Computed values

La6In2N (Fm-3m), (111) surface, 11.6 Å film by HISS => density of states within about 0.2 eV of the Fermi level 0.817 states/eV per atom
Ta4NbW11 (P-4m2), neutral missing W atom (site 3 of 7), 32-atom cell, from the pure elements by HSE (remark: doubtful: it includes the strain energy of another functional's geometry) => formation energy 5.50 eV
Pt2S3Se (P2/m), two-dimensional crystal, 1 layer by HSE06+D3 => ionization potential 6.74 eV
Ti3TaN (Pm-3m), neutral Ti vacancy, 40-atom cell by r²SCAN => mean outward shift of the defect site's first shell of neighbours -0.006 Å, largest shift of a host atom 0.055 Å
Fr3KBr2Cl2 (Cmmm) by HSE => bulk modulus 12 GPa
TiVN2 (P4/mmm) by vdW-DF-cx => elastic Debye temperature 895.8 K
BaCuO6I (P312) by HSE => calculated widest gap near the Fermi level 2.567 eV, calculated gap between filled and empty levels 2.567 eV, largest spin moment on one atom 1.082 μB
PuAl3 (Pm-3m) by HSE (remark: not the ground state) => density of states within about 0.4 eV of the Fermi level 0.805 states/eV per atom, spin polarisation near the Fermi level 61.10 %, largest spin moment on one atom 4.807 μB